Computed values

Q: What does DFT (r2SCAN) give for the Zn vacancy at the Zn core of the 30° Shockley partial in ZnSe in F-43m (Burgers vector 1/6⟨112⟩, line along ⟨110⟩, glide plane (111), core structure: glide set, unreconstructed, one defect per 16.0 Å of line) (remark: this method missed its lab check in Si; includes the potential of a charged line, which depends on the cell)?
A: The binding energy to the dislocation (positive if they attract, charge -2) is 1.72 eV.

Task: estimate the PBE0-D3(BJ) on r²SCAN+rVV10 geometries result for the reaction Si-O + HF → Si-F + H-O of one molecule with one Si-O bond in amorphous Na2Si2O5 (at one 1.57 Å bond picked for a low transition state, with the attacked Si bonded to 4 O, and the leaving O to 1 Si and 3 Na at angles of 94°, 99° and 127° to the bond) (remark: barely checked against measurements; a learned potential made the glass; other bonds change too; probably about 0.2 eV too low, to judge by coupled cluster on molecules; the search is unsure in glasses with a metal; includes the molecule's move from another atom, where it may react more easily; the attacked bond doesn't fully break; a higher saddle may lie on the way).
Answer: activation barrier (from the molecule's lowest state beside the bond) 0.08 eV

Task: estimate the LAK on r²SCAN geometries result for an O atom (bonded to 1 In and 3 Zn; 2.95 Å from the defect) at interstitial H (charge +1; as a hydroxyl; nearest metals Zn at 2.5 Å, Zn at 2.5 Å, Zn at 2.7 Å, Zn at 2.7 Å and In at 2.8 Å) in non-crystalline In-Zn oxide of metal composition In:Zn = 1:2 (remark: such values missed their lab check; a learned potential made the glass; the sign means little, as η is near 1).
Answer: quadrupole coupling C_Q of ¹⁷O 1.26 MHz

Q: What does binary-encounter-Bethe (BEB) theory on G0W0 levels//ωB97X-D3(BJ) give for gaseous SeBr4 (name: selenium tetrabromide) (remark: not checked against measurements)?
A: The electron energy at the peak of the ionization cross section is 59 eV.

Task: estimate the DFT (r2SCAN) result for Fe replacing Ga at a full screw dislocation in gallium arsenide (GaAs) in F-43m (Burgers vector 1/2⟨110⟩, line along ⟨110⟩, core structure: glide set, reconstructed with a double period, one defect per 16.0 Å of line) (remark: this method missed its lab check in Si).
Answer: binding energy to the dislocation (positive if they attract, charge -1) 0.49 eV and binding energy to the dislocation (positive if they attract, charge 0) 0.26 eV

Task: estimate the r²SCAN+rVV10 result for the band of the antisymmetric deformation of CH3 bonded to Si (mixed with the umbrella of CH3 bonded to N; antisymmetric deformation of CH3 bonded to N; 5 modes per cell) at the reacting site after the step SiMe2(NMe2)2 → SiMe2(NMe2)* + NMe2* on clean α-Al<sub>2</sub>O<sub>3</sub>(0001) surface (A<sub>cell</sub> = 1.4 nm²) (remark: such values missed their lab check in r2SCAN+rVV10; other bonds also changed, which the equation doesn't show; the product may have lower forms).
Answer: harmonic wavenumber of the band's lowest mode 1424 cm-1 and harmonic wavenumber of the band's highest mode 1458 cm-1

Q: What does r²SCAN+rVV10 give for a shorted capacitor of tetragonal (P4mm) PbZr0.5Ti0.5O3 (001) between Ir-ended IrAl(001) electrodes (16 cation planes thick, ending in (Zr,Ti)O2 below and PbO above, ordered alloy, CsCl-type IrAl strained to fit the film, abrupt single-domain model, polarized toward the top interface, planes counted from the interface that the polarization points away from) (remark: not checked against measurements; the electrode is strained by up to 5.7%)?
A: The density of states at the Fermi level in cation plane 1 is 0.015 per eV per cation, the density of states at the Fermi level in cation plane 2 is 0.0012 per eV per cation, the density of states at the Fermi level in cation plane 3 is 0.00029 per eV per cation, the density of states at the Fermi level in cation plane 4 is 2.5e-05 per eV per cation, the density of states at the Fermi level in cation plane 5 is 7.8e-06 per eV per cation and the density of states at the Fermi level in cation plane 6 is 6.4e-07 per eV per cation.

Task: estimate the optB88-vdW//rev-vdW-DF2 result for an adsorbed H atom on the Si-terminated NiSi<sub>2</sub>(111) surface precovered with 1.7 PF<sub>3</sub>/nm² (lateral cell area: 1.15 nm²) (remark: the same calculation in rev-vdW-DF2 missed its lab check on clean surfaces; an adsorbed state may be short-lived).
Answer: formation energy (against H2(g)) -0.32 eV and change in adsorption energy from the clean surface (positive if weaker) -0.02 eV

Task: estimate the HSE06-D3(BJ)//r²SCAN+rVV10 with a CCSD(T) cluster correction result for the etch step (*O)2SiCl2 + HCl(g) + H2O(g) → (*O)SiCl3 + *OH + H2O(g) (HCl breaking the Si-O back bond, with H2O as the proton's relay) on α-quartz SiO2(0001) with 9.7 geminal silanols per nm² (1.44 nm² cell) (remark: not checked against measurements; a proton is already shared or passed in the adsorbed state).
Answer: co-adsorption energy of both molecules before reaction (negative if bound) -0.75 eV

Q: What does TASK give for Nb on Hf's site near the interface of monoclinic HfO2(001) on amorphous SiO2 (m-HfO<sub>2</sub>, 1.0 Å from interface 2, 7×O coordination) (remark: one site in one model; the same calculation in HSE06 missed its lab check)?
A: The transition level above valence band of monoclinic HfO2 (+1/0) is 4.04 eV and the transition level above valence band of monoclinic HfO2 (0/-1) is 4.68 eV.

Task: estimate the TASK on r²SCAN geometries result for Al-site-doped AlSb (F-43m) with 5.4×10²⁰ Mg atoms per cm³ (3.12% of that sublattice) (periodically arranged neutral impurities, cell dimensions from r2SCAN+rVV10 for the undoped crystal, no spin-orbit interaction) (remark: the same calculation in HSE06 missed its lab check).
Answer: calculated change in the band gap (undoped host with as many holes in jellium) 0.019 eV, optical effective mass (undoped host with as many holes in jellium) 0.410 m_e and unscreened plasma energy (undoped host with as many holes in jellium) 1.34 eV

Q: What does DFT-LDA give for PtSSe on GaS with the S plane at the interface (S-Pt-Se upward), AbbA AcB stacking (stacking listed bottom to top, anions in uppercase, layers strained to a common in-plane lattice constant) (remark: not checked against measurements)?
A: The energy relative to AbbA BaC stacking is 65.11 meV per unit cell, the interlayer spacing between the facing atomic planes is 3.642 Å and the electrostatic potential step (vacuum above minus below) is 602.2 mV.